{"formula": "gas-phase reaction BiPh3 + H2O → BiPh2(OH) + C6H6", "xc": "CCSD(T)//PBE0-D3(BJ)", "remark": "not checked against measurements; the barrier from the reactants' complex may be much higher", "ΔH‡ (298 K), one step, relative to separated reactants [kJ/mol]": 143.7}
{"formula": "gas-phase reaction TiI4 + SiH4 → TiHI3 + SiH3I", "xc": "ωB97M-V//PBE0-D3(BJ)", "remark": "not checked against measurements", "ΔH‡ (298 K), one step, relative to separated reactants [kJ/mol]": 108.3, "GTS − ΣG(separated reactants) at 298 K and 1 bar, one step [kJ/mol]": 149, "GTS − ΣG(separated reactants) at 500 K and 1 bar, one step [kJ/mol]": 178, "GTS − ΣG(separated reactants) at 700 K and 1 bar, one step [kJ/mol]": 206}